Calculated properties

SiH3(NMe2) adsorbed on amorphous SiO2 with 4.1 Si-CH3 per nm², coverage 0.69 per nm², intact by RPBE-D3//r2SCAN+rVV10 (remark: not checked against measurements; one small patch, and a learned potential made the glass) => E_slab+ads − E_slab − E_ads,free -0.53 eV
EtSH adsorbed on bare monoclinic HfO2(001), molecular adsorption, coverage 0.95 nm⁻² by ωB97M-V//r2SCAN+rVV10 (remark: not checked against measurements; the surface is metastable, as it has a lower form; at best metastable, as a reacted form is lower in r2SCAN+rVV10) => E_slab+ads − E_slab − E_ads,free -1.23 eV
adsorbed CH₃CH(CH₃)CH₂CH(CH₃)CH₃ on Ru(0001) by r2SCAN+rVV10//rev-vdW-DF2 (remark: the same calculation in rev-vdW-DF2 missed its lab check) => chemisorption or physisorption energy (negative if bound) -0.98 eV, formation energy ΔEf with respect to gaseous CH₄ and H₂ 3.27 eV
atomic F adsorbed on fluorinated α-Al2O3(0001), with 5.1 terminal F and 5.1 bridging F per nm², 0.73/nm² coverage by RPBE-D3//r2SCAN+rVV10 (remark: not checked against measurements; a bond of the surface opens) => E_slab+ads − E_slab − E_ads,free -1.38 eV, E_ads (vs. ½ F₂) -0.40 eV
SiH4 adsorbed on bare tetragonal SrTiO3(001), TiO2-ended, coverage 0.83 per nm², intact by RPBE-D3//r2SCAN+rVV10 (remark: not checked against measurements; the real surface's reconstruction is left out) => E_slab+ads − E_slab − E_ads,free -0.98 eV
CH₃CCH adsorbate on the silicon-terminated (112) face of tetragonal-phase MoSi₂ by RPBE//rev-vdW-DF2 (remark: the same calculation in rev-vdW-DF2 missed its lab check) => chemisorption or physisorption energy (negative if bound) -1.28 eV, formation energy ΔEf with respect to gaseous CH₄ and H₂ 3.69 eV
SiCl₄ on the 2×1 Si(100) surface, each dimer half OH- and half H-terminated, with the OH ends all on one side of the row, molecular adsorption, coverage 0.85 nm⁻² by RPA@PBEsol//r2SCAN+rVV10 (remark: not checked against measurements) => E_slab+ads − E_slab − E_ads,free -0.28 eV
HfCl₄/β-Si₃N₄(0001) with 6.0 Cl nm⁻² and 6.0 NH nm⁻², molecular adsorption, coverage 0.67 nm⁻² by rev-vdW-DF2//r2SCAN+rVV10 (remark: not checked against measurements) => E_slab+ads − E_slab − E_ads,free -0.29 eV
atomic Cl on OH-terminated amorphous InGaZnO₄ (6.9 OH nm⁻²), 0.86/nm² coverage by ωB97M-V//r2SCAN+rVV10 (remark: not checked against measurements; one small patch, and a learned potential made the glass; the surface is metastable, as it has a lower form) => E_slab+ads − E_slab − E_ads,free -0.97 eV, E_ads (vs. ½ Cl₂) 0.28 eV
Ti(OiPr)4 adsorbed on bare bixbyite Y2O3(111), molecular adsorption, coverage 0.52 nm⁻² by r2SCAN+rVV10 (remark: not checked against measurements) => E_slab+ads − E_slab − E_ads,free -3.75 eV
aniline adsorbed on bare RuAl(110), coverage 1.00 per nm², intact by rev-vdW-DF2 (remark: the same calculation in r2SCAN+rVV10 missed its lab check) => E_slab+ads − E_slab − E_ads,free -2.15 eV
MoOCl₄ on C₂H₅/Mo(110) at a precoverage of 3.6 C₂H₅/nm², lateral cell area: 1.12 nm² by r2SCAN+rVV10//rev-vdW-DF2 (remark: the same calculation in rev-vdW-DF2 missed its lab check on clean surfaces; the layer rearranges into a higher form than its reference, and a lower one may exist; an adsorbed state may be short-lived; it may split as it lands) => chemisorption or physisorption energy (negative if bound) -6.23 eV, adsorption energy penalty vs. the clean surface (positive = weaker binding) 0.57 eV
otherwise clean Ir(111) slab with adsorbed Hf(N(CH3)2)4, molecular adsorption, coverage 0.98 nm⁻² by r2SCAN+rVV10 (remark: this method missed its lab check) => E_slab+ads − E_slab − E_ads,free -4.11 eV
AlEt3 adsorbed on TiN(111), with a full layer of NH in the places of the next N, coverage 1.08 per nm², intact by rev-vdW-DF2 (remark: not checked against measurements; an idealized termination; counts from the monomer, though the vapour can be largely dimers) => E_slab+ads − E_slab − E_ads,free -0.93 eV
EtSH/Ti(0001) (clean surface), molecular adsorption, coverage 0.84 nm⁻² by rev-vdW-DF2 (remark: the same calculation in r2SCAN+rVV10 missed its lab check; the program warned about an electronic state; at best metastable, as a reacted form is lower in r2SCAN+rVV10) => E_slab+ads − E_slab − E_ads,free -1.62 eV
BCl₃ adsorbate on a clean TiSi₂(001) substrate (C54 phase), molecular adsorption, coverage 0.64 nm⁻² by rev-vdW-DF2 (remark: not checked against measurements; the thin slab distorts; the surface is metastable, as it has a lower form) => E_slab+ads − E_slab − E_ads,free -2.38 eV
adsorbed PtO₂ on Pt(111) by rev-vdW-DF2 (remark: this method missed its lab check) => chemisorption or physisorption energy (negative if bound) -3.01 eV, formation energy relative to Pt(s), H₂O(g) and H₂(g) 3.12 eV
SiH₂I₂ adsorbed on a bare CoSi₂(111) slab with a Si-Co-Si surface trilayer, molecular adsorption, coverage 0.91 nm⁻² by rev-vdW-DF2 (remark: not checked against measurements; at best metastable, as a reacted form is lower in r2SCAN+rVV10) => E_slab+ads − E_slab − E_ads,free -0.53 eV
CHF₃ on the bare rhodium (111) surface, molecular adsorption, coverage 1.01 nm⁻² by rev-vdW-DF2 (remark: the same calculation in r2SCAN+rVV10 missed its lab check) => E_slab+ads − E_slab − E_ads,free -0.18 eV
HNMe2 adsorbed on fluorinated wurtzite ZnO(10-10), with 11.9 F per nm², molecular adsorption, coverage 0.75 nm⁻² by RPBE-D3//r2SCAN+rVV10 (remark: not checked against measurements; the surface is metastable, as it has a lower form; a bond of the surface opens) => E_slab+ads − E_slab − E_ads,free -1.47 eV